DFT results

With r²SCAN, we obtain for Cl_i in zinc-blende GaSb (in the lowest form on its migration path) (remark: a rival form or path lies close; not checked against measurements) a defect relaxation volume in charge state -1 at EF = E_VBM of 24.0 Å³ and a ΔV_rel (q = -1, EF = EC) of 1.4 Å³.